Simulation summary

Compound	Space group	Functional	Remark	Magnetization M [Bohr magnetons per atom]
La6Rh3Pd	P2_1/m, No. 11	r2SCAN+rVV10	-	0.00
Y4GaSe3	Pm-3m	DFT-r2SCAN	-	0.00
Cd	Fm-3m	r2SCAN+rVV10	-	0.00
β-cadmium indium selenide	I-4, No. 82	r2SCAN+rVV10	-	0.00
GeSi3	P-4m2	DFT-r2SCAN	-	0.00
Sc2CdN	P6_3/mmc, No. 194	DFT-r2SCAN	-	0.04
Ni4Zn3Si	Im-3m, No. 229	DFT-r2SCAN	-	0.00
Zr3Pd15Si2	P4/mmm, No. 123	DFT-r2SCAN	-	0.00
NbCuSi	Pnma	DFT-r2SCAN	-	0.00
Y7HgZr8N16	P-1, No. 2	DFT-PBEsol	-	0.00
C6O3N6	P6_3/m, No. 176	r2SCAN+rVV10	-	0.00
Y2MgSe4	Fd-3m	DFT-r2SCAN	-	0.00
KPtN	P4_2/mmc, No. 131	DFT-r2SCAN	-	0.00
Ga2SeO6	P4_2/mnm, No. 136	r2SCAN+rVV10	-	0.00
Ca23CuHf4O32	Cm, No. 8	r2SCAN0	the magnetic order is undecided	0.02
Ce2CuGe	Pmn2_1, No. 31	DFT-r2SCAN	-	0.75
ScGaN2	Pna21	DFT-HSE06	-	0.00
CoNi3Si4	P2_1/m, No. 11	r2SCAN-L	-	0.00
U2RuC2	I4/mmm, No. 139	DFT-r2SCAN	-	0.00
rock-salt MgSe	Fm-3m	DFT-r2SCAN	-	0.00
Zn32Ta15VO72	P3, No. 143	DFT-r2SCAN	-	0.00
MgZn3Se4	I-42m	DFT-HSE06	-	0.00
B20 rhodium germanide	P2_13, No. 198	DFT-r2SCAN	-	0.00
Co2PtNb4Se12	C2/m, No. 12	r2SCAN+rVV10	-	0.00
orthorhombic yttrium orthoferrite	-	DFT-r2SCAN	-	0.00
V3B4	Immm, No. 71	DFT-r2SCAN	-	0.00
In2SbP	P-4m2	DFT-r2SCAN	-	0.00
CaGeF6	R-3, No. 148	DFT-r2SCAN	-	0.00
SmGaTe2	P2_1/m, No. 11	HSE06+D3	4f moments left out	0.00
Na2CeCu2Te4	C2/m	r2SCAN+rVV10	the magnetic order is undecided	0.00
MgPt2	I41/amd	DFT-r2SCAN	-	0.00
CuAlSiTe4	I-4, No. 82	HSE06+D3	-	0.00